{"formula": "zirconium-doped GaAs (F-43m) with a dopant concentration of 6.9×10²⁰ atoms/cm³ (3.12% of the gallium replaced)", "case": "periodic array of neutral dopants, at the undoped r2SCAN lattice, no spin-orbit coupling", "xc": "LAK on r2SCAN geometries", "remark": "not checked against measurements", "Zr share of the CB edge [%]": 0.0, "conduction band edge spin splitting (minority minus majority) [eV]": 0.004}